Calculations on a Zn atom (bonded to 4 O; 2.45 Å from the defect) at an O vacancy holding one H (charge +1; as H on metal; the missing O was bonded to 1 In, 1 Ga and 2 Zn; nearest metals Ga at 1.9 Å, In at 2.2 Å, Zn at 2.3 Å, Zn at 2.5 Å and Zn at 3.6 Å) in a-InGaZnO$_{4}$ (cooling rate 270 K/ps) with LAK on r²SCAN geometries (remark: such values missed their lab check; a learned potential made the glass; includes a lasting rearrangement of the glass; the sign means little, as η is near 1) yield a quadrupole coupling C_Q of ⁶⁷Zn of 21.4 MHz.